cinnabar-type mercury selenide in P3$_2$21, Re$_{Hg}$ center, site fraction 1/12; PET-OMat-S (machine-learned potential); substitutional energy 2.25 eV
hexagonal Hf$_4$GaGeC$_2$ in P$\bar{6}$m2, F$_{C}$ center, site fraction 1/8; r²SCAN+SOC (remark: doubtful: it includes the strain energy of another functional's geometry); substitutional energy 0.03 eV
trigonal Sn$_3$Ge$_2$S$_2$Se$_8$ in P$\bar{3}$m1, Cl$_{S}$ center, site fraction 1/6; optB86b-vdW (remark: doubtful: it includes the strain energy of another functional's geometry); substitutional energy -0.39 eV
Ta2Co in I4/mcm, Cr substituting for Co, 1 in 8; DFT-PBEsol; substitutional energy 1.62 eV
rhombohedral NaBa$_3$RuO$_6$ in R$\bar{3}$c, Fe$_{Ru}$ center, site fraction 1/4; DFT-HSE06 (remark: not the ground state; doubtful: two programs disagree under PBEsol); substitutional energy 0.73 eV
monoclinic W$_3$MoS$_7$Se in Pm, Br$_{S}$ center (site 6 of 7), site fraction 1/28; rev-vdW-DF2 (remark: doubtful: it includes the strain energy of another functional's geometry); substitutional energy 2.06 eV
orthorhombic LaRh$_2$P$_2$ in Cmme, Hf$_{La}$ center, site fraction 1/6; DFT-PBEsol; substitutional energy 1.74 eV
A15 trimolybdenum silicide, Ta$_{Mo}$ center, site fraction 1/24; r²SCAN+SOC (remark: doubtful: it includes the strain energy of another functional's geometry); substitutional energy -0.31 eV
trigonal NiAuSnSb in P3m1, As$_{Sn}$ center, site fraction 1/9; r²SCAN+rVV10; substitutional energy 0.44 eV
monoclinic V$_5$S$_8$ (pentavanadium octasulfide) in C2/m, Br$_{S}$ center (site 2 of 3), site fraction 1/16; MACE-MPA-0 (machine-learned potential); substitutional energy 0.15 eV
orthorhombic Co$_4$NiAg$_3$ in Pmm2, Au$_{Ni}$ center, site fraction 1/4; MACE-MPA-0 (machine-learned potential); substitutional energy -0.13 eV
monoclinic Sn$_3$O$_4$ (tritin tetroxide) in P2$_1$/c, Na$_{Sn}$ center (3-fold site), site fraction 1/12; rVV10; substitutional energy 1.10 eV
monoclinic YScPt$_2$ in P2$_1$/m, Ag$_{Pt}$ center (10-fold site), site fraction 1/16; optB86b-vdW (remark: doubtful: it includes the strain energy of another functional's geometry); substitutional energy 1.86 eV
Mg2Sc2Ir4B in I4/mmm, C substituting for B, 1 in 4; DFT-HSE06; substitutional energy 1.66 eV
YIr2GaSi in P4/nmm, Sc substituting for Y, 1 in 8; vdW-DF (remark: doubtful: it includes the strain energy of another functional's geometry); substitutional energy 0.47 eV
rhombohedral NaBS$_2$ (sodium metathioborate) in R$\bar{3}$c, Se$_{S}$ center (2-fold site), site fraction 1/24; r²SCAN+D3(BJ); substitutional energy 0.80 eV